{"compound": "Hf4N3", "space_group": "R-3m", "system": "(10-14) surface", "method": "r2SCAN", "γ_surf [J/m^2]": 2.3}